DFT results

Q: What does DFT (PBEsol) give for substitutional Hg on the In site (HgIn) in Mg₉AgIn₂ in P4/mmm (1 in 8)?
A: The ΔE_sub is -0.3 eV.

Task: estimate the HISS result for a neutral Ga vacancy in Sr3GaO in Pm-3m (40-atom cell).
Answer: density of electronic states g(E) within roughly 0.4 eV on either side of the Fermi level 0.436 states/eV per atom